DFT results

harmonic transition-state theory on r²SCAN+rVV10//rev-vdW-DF2 predicts that the surface reaction CHCO_ads → CHC_ads + O_ads on single-crystal Ru(10-11) (remark: the same calculation in rev-vdW-DF2 missed its lab check on barriers) has a base-10 logarithm of the forward reaction rate constant in s⁻¹ at 200 °C of 3.8, a base-10 logarithm of the forward reaction rate constant in s⁻¹ at 300 °C of 5.4, a base-10 logarithm of the forward reaction rate constant in s⁻¹ at 400 °C of 6.5 and a 300 °C reverse rate constant per site at unit coverages, log10(k/s⁻¹) of -3.6. harmonic transition-state theory on r²SCAN+rVV10//rev-vdW-DF2 predicts that the reaction Mo((CH3)3CN)2(N(CH3)2)2* → Mo((CH3)3CN)(N(CH3)2)2* + (CH3)3CN* on Mo(111) (remark: the same calculation in rev-vdW-DF2 missed its lab check on barriers) has a base-10 logarithm of the forward reaction rate constant in s⁻¹ at 200 °C of 10.4, a base-10 logarithm of the forward reaction rate constant in s⁻¹ at 300 °C of 10.8, a base-10 logarithm of the forward reaction rate constant in s⁻¹ at 400 °C of 11.1, a 300 °C reverse rate constant per site at unit coverages, log10(k/s⁻¹) of -5.2 and a log10 of the reaction probability per gas-surface collision at 300 °C of 0.0. harmonic transition-state theory on optB88-vdW//rev-vdW-DF2 gives CHC(O)O* dissociation into CO2* and CH* on Rh(111) (remark: the same calculation in rev-vdW-DF2 missed its lab check on barriers) a base-10 logarithm of the forward reaction rate constant in s⁻¹ at 200 °C of 9.0, a base-10 logarithm of the forward reaction rate constant in s⁻¹ at 300 °C of 9.7, a base-10 logarithm of the forward reaction rate constant in s⁻¹ at 400 °C of 10.2 and a 300 °C reverse rate constant per site at unit coverages, log10(k/s⁻¹) of 1.3. harmonic transition-state theory on r²SCAN+rVV10//rev-vdW-DF2 predicts that the reaction cyclo[CH(Si)CHCHCHCH]* → (Cp)* + Si* on Si-terminated C49-TiSi2(021) (axes a < c < b) (remark: the same calculation in rev-vdW-DF2 missed its lab check on barriers) has a base-10 logarithm of the forward reaction rate constant in s⁻¹ at 200 °C of 5.9, a base-10 logarithm of the forward reaction rate constant in s⁻¹ at 300 °C of 7.0, a base-10 logarithm of the forward reaction rate constant in s⁻¹ at 400 °C of 7.8 and a 300 °C reverse rate constant per site at unit coverages, log10(k/s⁻¹) of 7.9. harmonic transition-state theory on r²SCAN+rVV10//rev-vdW-DF2 predicts that the surface reaction CH3N_ads → CH3_ads + N_ads on single-crystal Ir(111) (remark: the same calculation in rev-vdW-DF2 missed its lab check on barriers) has a base-10 logarithm of the forward reaction rate constant in s⁻¹ at 200 °C of -5.0, a base-10 logarithm of the forward reaction rate constant in s⁻¹ at 300 °C of -1.8, a base-10 logarithm of the forward reaction rate constant in s⁻¹ at 400 °C of 0.5 and a 300 °C reverse rate constant per site at unit coverages, log10(k/s⁻¹) of -0.8. harmonic transition-state theory on RPBE//rev-vdW-DF2 gives the surface reaction CH2NH2_ads → CH2NH_ads + H_ads on single-crystal W(110) a base-10 logarithm of the forward reaction rate constant in s⁻¹ at 200 °C of 3.7, a base-10 logarithm of the forward reaction rate constant in s⁻¹ at 300 °C of 5.3, a base-10 logarithm of the forward reaction rate constant in s⁻¹ at 400 °C of 6.5 and a 300 °C reverse rate constant per site at unit coverages, log10(k/s⁻¹) of -2.9. harmonic transition-state theory on optB88-vdW//rev-vdW-DF2 gives SiCl3CH3* dissociation into CH3* and SiCl3* on Cu(111) (remark: the same calculation in rev-vdW-DF2 missed its lab check on barriers; a lower path, on which other bonds change too, may exist; only an estimate, as no saddle converged; further bonds break past the saddle) a base-10 logarithm of the forward reaction rate constant in s⁻¹ at 200 °C of -3.3, a base-10 logarithm of the forward reaction rate constant in s⁻¹ at 300 °C of -0.3, a base-10 logarithm of the forward reaction rate constant in s⁻¹ at 400 °C of 1.8, a 300 °C reverse rate constant per site at unit coverages, log10(k/s⁻¹) of 4.4 and a log10 of the reaction probability per gas-surface collision at 300 °C of -12.0. harmonic transition-state theory on RPBE//rev-vdW-DF2 predicts that the reaction SiH3Cl* → SiH3* + Cl* on Si-terminated CoSi2(111) (remark: the reactant is unbound in this method, so this means little) has a base-10 logarithm of the forward reaction rate constant in s⁻¹ at 200 °C of 1.5, a base-10 logarithm of the forward reaction rate constant in s⁻¹ at 300 °C of 3.3 and a base-10 logarithm of the forward reaction rate constant in s⁻¹ at 400 °C of 4.6. harmonic transition-state theory on optB88-vdW//rev-vdW-DF2 predicts that the reaction CH3CH2CH2* → CH3CH2CH* + H* on Ni/Si-terminated NiSi(010) (axes b < a < c) (remark: the same calculation in rev-vdW-DF2 missed its lab check on barriers) has a base-10 logarithm of the forward reaction rate constant in s⁻¹ at 200 °C of 0.8, a base-10 logarithm of the forward reaction rate constant in s⁻¹ at 300 °C of 3.0, a base-10 logarithm of the forward reaction rate constant in s⁻¹ at 400 °C of 4.5 and a 300 °C reverse rate constant per site at unit coverages, log10(k/s⁻¹) of 1.6. harmonic transition-state theory on r²SCAN+rVV10//rev-vdW-DF2 gives the dissociation Al(C2H5)2(acac)* → Al(C2H5)2* + acac* on the Al/Co-terminated CoAl(110) surface (acac: acetylacetonate) (remark: the same calculation in rev-vdW-DF2 missed its lab check on barriers; the program warned about an electronic state; DFT didn't follow the whole path; the slab's lower magnetic state isn't used) a base-10 logarithm of the forward reaction rate constant in s⁻¹ at 200 °C of 3.7, a base-10 logarithm of the forward reaction rate constant in s⁻¹ at 300 °C of 5.4, a base-10 logarithm of the forward reaction rate constant in s⁻¹ at 400 °C of 6.5, a 300 °C reverse rate constant per site at unit coverages, log10(k/s⁻¹) of 6.0 and a log10 of the reaction probability per gas-surface collision at 300 °C of 0.0.